DFT results

r2SCAN meta-GGA gives SnSiS2Se2 in P1 (remark: doubtful: it includes the strain energy of another functional's geometry) a ΔH_mix relative to SiSSe (P1) and SnSSe (P1) of -16.35 meV per atom.